First-principles data

[HSE06+D3(BJ)] Sn3Se4Te2 (#156), P = 2 GPa: atomic volume = 25.2 Å^3/atom